First-principles data

compound; space group; method; result; measured
Hg3CdS3Te; Pmn21, #31; Stillinger-Weber (force field); "vt (polycrystal) 1.823 km/s; ΘD (elastic) 202.7 K"; -
Al3Fe4; I4/mmm, #139; DFT-PBEsol; "vt (polycrystal) 3.405 km/s; ΘD (elastic) 491.3 K"; -
CdCu2SiTe3S; Cm, #8; MACE-MPA-0+D3(BJ) (machine-learned potential); "vt (polycrystal) 1.775 km/s; ΘD (elastic) 202.5 K"; -
BaAlGaTe4; P-42m; HISS; "vt (polycrystal) 1.698 km/s; ΘD (elastic) 171.0 K"; -
Zn3CdSeTe2S; Pm, #6; Stillinger-Weber (force field); "vt (polycrystal) 2.404 km/s; ΘD (elastic) 270.1 K"; -
AlGaZnSc; Pmmm, #47; DFT-PBEsol; "vt (polycrystal) 3.612 km/s; ΘD (elastic) 468.5 K"; -
Ag4Sr3BaP2As2; Cm, #8; DFT-PBEsol; "vt (polycrystal) 2.435 km/s; ΘD (elastic) 279.0 K"; -
GaHgCdAgTe4; I-4, #82; DFT-PBEsol; "vt (polycrystal) 1.562 km/s; ΘD (elastic) 164.5 K"; -
RbCl (rubidium chloride); R3m, #160; DFT-PBEsol; "vt (polycrystal) 1.640 km/s; ΘD (elastic) 166.7 K"; "RbCl (NaCl type, Fm-3m): Debye temperature = 157 K (diffraction, from X-ray Debye-Waller factors); RbCl (rock salt, Fm-3m): transverse speed of sound = 1.658 km/s (298 K, Hill average of single-crystal elastic constants, ultrasonic pulse)"
SnGe3Se8; C2, #5; DFT-PBEsol; "vt (polycrystal) 1.428 km/s; ΘD (elastic) 155.8 K; hole eff. mass (directional harmonic avg.) 0.387 m_e"; -
Cd2HgZnSe4; I-4; Stillinger-Weber (force field); "vt (polycrystal) 2.087 km/s; ΘD (elastic) 232.5 K"; -
ZnCd3S2Te2; Pmm2, #25; DFT-PBEsol; "vt (polycrystal) 1.784 km/s; ΘD (elastic) 197.7 K"; -
Sb2Te2SeS; P-1, #2; DFT-PBEsol; "vt (polycrystal) 1.403 km/s; ΘD (elastic) 152.2 K"; -
AgNb2; Fmmm, #69; DFT-PBEsol; "vt (polycrystal) 2.487 km/s; ΘD (elastic) 322.6 K"; -
MgCd2BeSSe3; Pm; DFT-PBEsol; "vt (polycrystal) 2.030 km/s; ΘD (elastic) 236.5 K"; -
AgCuGa2TeS3; Cm; DFT-PBEsol; "vt (polycrystal) 2.218 km/s; ΘD (elastic) 266.9 K"; -
InTlMgCl4; Cm, #8; PET-OMat-S (machine-learned potential); "vt (polycrystal) 1.234 km/s; ΘD (elastic) 133.0 K"; -
CdZn3O4; Pm-3m, #221; vdW-DF3-opt2; "vt (polycrystal) 2.859 km/s; ΘD (elastic) 431.1 K"; -
SnCuLaS3; Ama2, #40; DFT-PBEsol; "vt (polycrystal) 1.812 km/s; ΘD (elastic) 212.6 K"; -
CdMgSi2Sb3As; P1, #1; PET-OMAD-S (machine-learned potential); "vt (polycrystal) 2.103 km/s; ΘD (elastic) 230.7 K"; -
CsGeSe3; P-1; DFT-PBEsol; "vt (polycrystal) 1.294 km/s; ΘD (elastic) 134.3 K"; -
MgSbAs; Pna21; PET-OMat-S (machine-learned potential); "vt (polycrystal) 1.991 km/s; ΘD (elastic) 209.8 K"; -
Al2WMo3Ti6; I4mm, #107; PET-OMat-S (machine-learned potential); "vt (polycrystal) 1.767 km/s; ΘD (elastic) 236.4 K"; -
ScLiGaAl; Pmmm; DFT-HSE06; "vt (polycrystal) 3.744 km/s; ΘD (elastic) 476.3 K"; -